{"formula": "cesium tantalum bromide (Cs2TaBr6)", "sg": "Fm-3m", "case": "neutral V_Cs, calculated in a cell of 36 atoms", "xc": "rev-vdW-DF2", "density of states within about 0.4 eV of the Fermi energy [states/eV per atom]": 0.794}
{"formula": "ScNi6Ge4", "sg": "P-6m2", "case": "Ga substituting for Ge (9-fold site), 1 in 12", "xc": "SOGGA11", "density of states within about 0.4 eV of the Fermi energy [states/eV per atom]": 0.515}
{"formula": "intermetallic NbW2", "sg": "P-3m1", "case": "neutral W_Nb, calculated in a cell of 36 atoms", "xc": "GGA-PBEsol", "density of states within about 0.4 eV of the Fermi energy [states/eV per atom]": 0.462}
{"formula": "ordered Mg2.5Zn0.5Ga2", "sg": "P4/mmm", "xc": "GGA-PBEsol", "wavenumber of the lowest-lying optical phonon at the Brillouin zone centre (negative if imaginary) [cm^-1]": 47.43}
{"formula": "Pd5Se8", "sg": "I-4m2", "xc": "rev-vdW-DF2", "density of states within about 0.4 eV of the Fermi energy [states/eV per atom]": 0.455}
{"formula": "CsNaPH", "sg": "P3m1", "case": "Mg_Na, site fraction 1/9", "xc": "HSE", "remark": "doubtful: the result may have an error that comes from the set-up or the analysis", "largest local magnetic moment (spin contribution) [μB]": 0.065}
{"formula": "In2Ga2Al2AsSb5", "sg": "P1", "xc": "GGA-PBEsol", "cell volume per atom [Å^3/atom]": 29.6}
{"formula": "AlB7N4P4", "sg": "Cm", "xc": "r2SCAN+D4", "computed electronic band gap [eV]": 0.00}
{"formula": "magnesium scandium gold silicide (MgScAu2Si2)", "sg": "Amm2", "case": "Sn_Si, site fraction 1/8", "xc": "MACE-MPA-0 (machine-learned potential)", "substitution energy E_sub [eV]": 0.47}
{"formula": "α-ZrI2", "sg": "P21/m", "case": "sheet, 4 layers", "xc": "DFT-LDA", "remark": "doubtful: the gap is so narrow that the bands may be inverted", "average electron effective mass [m₀]": 0.61}
{"formula": "cesium plutonium chloride (Cs2PuCl6)", "sg": "P-3m1", "xc": "MS1", "largest local magnetic moment (spin contribution) [μB]": 4.287}
{"formula": "HfTaAu", "sg": "P4/nmm", "xc": "r2SCAN+SOC", "remark": "doubtful: it includes the strain energy of another functional's geometry", "formation energy per atom [eV atom⁻¹]": -0.37}
{"formula": "TiPd9Al2", "sg": "P4/mmm", "case": "neutral Pd vacancy (site 2 of 4), 48-atom cell, from the pure elements", "xc": "PET-OMAD-S (machine-learned potential)", "defect formation enthalpy ΔH_f [eV]": 1.55}
{"formula": "Y2NO", "sg": "R-3m", "case": "Cl substituting for N, 1 in 7", "xc": "r²SCAN", "density of states within about 0.4 eV of the Fermi energy [states/eV per atom]": 0.255}
{"formula": "TiSn3S6Se2", "sg": "C2", "case": "neutral S-on-Sn antisite (next to 4 S and 2 Se), 24-atom cell", "xc": "r²SCAN", "mean outward relaxation of the nearest neighbours around the defect [Å]": -0.004, "maximum host-atom displacement [Å]": 0.261}
{"formula": "HfZrN2O", "sg": "I4mm", "case": "(100) surface, 6.0 Å film", "xc": "GGA-PBEsol", "conduction band minimum below the vacuum level [eV]": 2.36}